crystal & space group & case & theory & nuclear quadrupole coupling constant (NQCC) of gallium-69 [MHz] & integrated spin magnetization in the atom's Voronoi volume [electrons] \\
\hline
beta-Ga2O3 & C2/m & Ti on Ga's site, charge 0, spin 1/2, on the Ga site with 6 O at a mean 2.00 Å, about Cs symmetry, nucleus: Ga with 4 O at 1.83 to 1.86 Å, 3.45 Å from the atom with the most spin, mean of 2 alike & PBEsol on HSE06 geometries & 14.9 & 0.001 \\